Q: What does PET-OMAD-S (machine-learned potential) give for BaAgPb6 (P4/mmm)?
A: The volume is 32.5 Å³/atom.

Q: What does HSE06+D3(BJ) give for TiMoSe4 (Cm)?
A: The density of states within about 0.2 eV of the Fermi level is 0.353 states/eV per atom.

Task: estimate the r2SCAN meta-GGA result for a Ba5Ca(010) slab (Amm2) (6.4 Å slab).
Answer: mean distance to the nearest neighbour 4.270 Å, distance between the film's outermost nuclei 4.858 Å and shortest distance between two atoms 3.948 Å

Q: What does HSE12 give for a 2D form of PbClI (P3m1) (number of layers: 1) (remark: doubtful)?
A: The electron affinity is 3.45 eV.

Task: estimate the r2SCAN+rVV10 result for Cl substituting for F (site 2 of 3) in CrF5 (C2/c) (1 in 30).
Answer: net spin moment of the cell 6 μB and largest spin moment on one atom 1.077 μB

Q: What does DFT (PBEsol) give for As incorporated on the S sublattice (As_S) (site 1 of 2) in BaCu2SnS4 (P3_121) (1 of 12 replaced)?
A: The substitution energy is 1.74 eV.

Q: What does HSE06 hybrid DFT give for Nb3W2Mo4 (P-3m1)?
A: The calculated band gap is 0.00 eV.

Task: estimate the r2SCAN meta-GGA result for BaSbAsP (Cm).
Answer: energy of formation -0.70 eV/atom

Task: estimate the r2SCAN meta-GGA result for neutral antisite Hg on the Cd sublattice (Hg_Cd) (site 1 of 3) in MgCd3Hg4Te8 (Pmm2) (supercell size: 32 atoms).
Answer: mean outward shift of the defect site's first shell of neighbours 0.009 Å and largest shift of a host atom 0.012 Å

Q: What does HSE06 hybrid DFT give for an AgCuSn(110) slab (F-43m) (8.6 Å slab) (remark: doubtful)?
A: The work function is 4.35 eV.

Task: estimate the vdW-DF-cx result for Ag6Sn5 (C2/c).
Answer: density of states within about 0.4 eV of the Fermi level 0.371 states/eV per atom

Task: estimate the DFT-LDA result for ZrIrPdAl (F-43m).
Answer: density of states within about 0.2 eV of the Fermi level 0.579 states/eV per atom and mean Fermi velocity 4.470 10⁵ m/s